Within ωB97M-V//ωB97X-D3(BJ), the splitting of a free MgClI molecule into neutral MgI and Cl fragments (remark: not checked against measurements) is found to have an energy required to break the bond at T = 0 K of 4.77 eV.